Computed values

Q: What does PBE give for Ba2CuCrF8 (Fmmm, No. 69) (-1.5% biaxial strain in the (100) plane) (remark: doubtful)?
A: The density of states within about 0.4 eV of the Fermi level is 0.389 states/eV per atom and the spin polarisation near the Fermi level is 43.31 %.

Q: What does r²SCAN give for cubic YSn3?
A: The bulk modulus is 64 GPa.